DFT results

| Compound | System | Method | Remark | Result |
|---|---|---|---|---|
| a-Al–Si–O (25 at.% Al, 12.5 at.% Si and 62.5 at.% O) | H interstitial defect, average over sites | HSE06 | this method missed its lab check; a learned potential made the glass; HSE06 spreads holes too much in silica; only 1 of 6 sites gave a value | vertical (Franck–Condon) -1 → 0 transition level above the VBM 0.35 eV; Ec − E_vert(-1→0) 5.33 eV |
| a-Hf–O (33.3 at.% Hf and 66.7 at.% O) | substitutional Fe on the Hf site, average over sites | HSE06 | this method missed its lab check; a learned potential made the glass | vertical (Franck–Condon) -1 → -2 transition level above the VBM 4.50 eV; Ec − E_vert(-1→-2) 1.12 eV; vertical (Franck–Condon) -2 → -1 transition level above the VBM 2.37 eV; Ec − E_vert(-2→-1) 3.25 eV; vertical (Franck–Condon) -3 → -2 transition level above the VBM 4.29 eV; Ec − E_vert(-3→-2) 1.34 eV |